When monoclinic Al₄AsPSb₂ (space group Pm) (at 1.5 GPa) is calculated with DFT (PBE), the mean atomic volume is 25.3 Å3/atom. We ran DFT (PBEsol) on SrCo2 (space group Fd-3m) and found that its density of states N(E) averaged over approximately EF ± 0.2 eV is 1.544 states/eV per atom, its spin polarization near EF is -69.27 %, its modulus of rigidity (Hill average) is 15.77 GPa, its VRH Young's modulus is 44.43 GPa, its elastic modulus C11 is 96.94 GPa and its elastic modulus C12 is 72.95 GPa.